amorphous ternary oxide containing gallium and zinc in a mole ratio of 2 to 1, O atom (of a hydroxyl; neighbours Ga at 1.92 Å (which has 4 O), Zn at 2.05 Å (3 O), Zn at 2.28 Å (5 O); H at 1.008 Å; 1.01 Å from the defect) at interstitial H (charge -1; as a hydroxyl; nearest metals Ga at 2.3 Å, Zn at 2.4 Å, Ga at 2.5 Å, Ga at 2.5 Å and Zn at 2.7 Å) by DFT-r2SCAN (remark: not checked against measurements; a learned potential made the glass; metals trap two of the electrons; includes a lasting rearrangement of the glass; without the cell's charged background, about 0.2 eV higher per unit of positive charge; with the core hole its sign may differ) → initial-state O 1s binding-energy shift (relative to its element's mean in the defect-free film) 0.56 eV, initial-state O 1s binding-energy shift (relative to the same atom without the defect) 1.94 eV
amorphous oxide with a metal composition of In:Ga:Zn = 1:4:1, O atom (bonded to 1 In, 1 Ga and 1 Zn; 3.06 Å from the defect) at an O vacancy (charge 0; the missing O was bonded to 1 In, 1 Ga and 1 Zn; nearest metals Ga at 1.5 Å, In at 1.8 Å, Zn at 2.5 Å, Ga at 3.3 Å and Ga at 3.5 Å) by DFT-r2SCAN (remark: not checked against measurements; a learned potential made the glass; with the core hole its sign may differ) → initial-state O 1s binding-energy shift (relative to its element's mean in the defect-free film) -0.74 eV, initial-state O 1s binding-energy shift (relative to the same atom without the defect) -0.08 eV